DFT results

* CaZrSiGeO7 (space group P1, #1), -2.4% biaxial strain in the (001) plane, other dimensions held: DFT (PBEsol) (remark: doubtful: two programs disagree under PBEsol) elastic strain energy 14.75 meV per atom
* Li9BiSb2 (space group Immm), +0.75% biaxial strain in the (001) plane: evGW@r2SCAN (remark: doubtful: the k-mesh, or the interpolation on it, may be too coarse) calculated bandgap 1.13 eV
* Cu3AuS2 (space group R32, #155), +4.5% uniaxial strain along [0001]: SevenNet-l3i5 (machine-learned potential) elastic strain energy 3.282 meV per atom, stress along the uniaxial loading direction (positive for tension) 1.010 GPa
* PdAg3Au3In5 (space group P3m1, #156): r2SCAN meta-GGA calculated bandgap 0.00 eV
* HfMnIrSn (space group F-43m, #216): MVS orientationally averaged effective hole mass (harmonic average) 0.259 m_0
* PbCdSTe (space group R3m, #160): DFT (PBEsol) (remark: doubtful: the gap is so narrow that the bands may be crossed or inverted) calculated minimum direct energy gap 0.514 eV
* KAg2TlSe2 (space group P-3m1, #164): PET-OMat-S (machine-learned potential) G_VRH 13.52 GPa, isotropic Young's modulus in the Voigt–Reuss–Hill (VRH) scheme 34.96 GPa, elastic tensor component C11 67.42 GPa, elastic tensor component C12 33.92 GPa, elastic tensor component C13 14.81 GPa, elastic tensor component C33 27.29 GPa
* Co4CuIn5 (space group P4/mmm, #123): DFT (PBEsol) enthalpy of formation 0.10 eV atom⁻¹
* Au2CuBiO4 (space group P1): PBE0 calculated minimum direct energy gap 1.848 eV
* Ti4Mn3Fe (space group I4/mmm), I4/mmm order with 50% unlike pairs: r2SCAN meta-GGA volume per atom 12.9 Å³ per atom
* Pd3Ni3Ag2AuGa6 (space group R3, #146): PET-OMat-S (machine-learned potential) volume per atom 16.0 Å³ per atom
* MgAuSb (space group F-43m), +1% biaxial strain in the (001) plane: HSE06 hybrid DFT calculated bandgap 0.00 eV
* PdCoNiAuIn6 (space group Pm, #6), -3% biaxial strain in the (001) plane: DFT (PBEsol) (remark: doubtful) elastic strain energy 19.31 meV per atom
* Pd5RhCo10 (space group C222): DFT (PBEsol) ρ_calc 10.53 g/cm3, mean nearest-neighbour (NN) spacing 2.531 Å, lattice parameter a 5.144 Å, unit cell dimension b 14.60 Å, unit-cell parameter c 5.145 Å, mean bond length between the Pd site and its 12 nearest neighbours 2.582 Å
* Ag4Sn (space group C2/m, #12): MACE-MPA-0 (machine-learned potential) (remark: doubtful) bulk modulus B_0 69 GPa
* rock salt YN (space group Fm-3m, #225), +1.6% biaxial strain in the (110) plane: DFT (PBEsol) lowest zone-center optical phonon frequency (negative if imaginary) 125.7 cm⁻¹